Computed values

formula; symmetry; theory; result
Zn2PN3; Cmc21; GGA-PBE; magnetization M 0.00 μ_B/atom
TlRa2Br5; I4/mcm; r2SCAN+rVV10; volume per atom 35.6 Å3/atom